## (110)-oriented monoclinic YNiF5 surface (space group C2/c, no. 15), 10.1 Å film
LDA+U results
remark: not the ground state
electron affinity χ: 5.32 eV

## tetragonal Fe3Ni4Al (space group I4/mmm, no. 139)
HSE results
remark: doubtful: the cells may be in different spin or electronic states, so their differences needn't come from the stated change
magnetization M: 1.39 μB/atom

## MgScNi4 (space group F-43m), neutral Sc-on-Ni antisite, 24-atom cell, from the pure elements
revTPSS results
remark: doubtful: it includes the strain energy of another functional's geometry
defect formation energy: 1.07 eV

## rhombohedral TaS2H (space group R3m, no. 160), point defect I_S (site 1 of 2), 1 in 14
LAK results
remark: doubtful: it includes the strain energy of another functional's geometry
ΔE_sub: 2.45 eV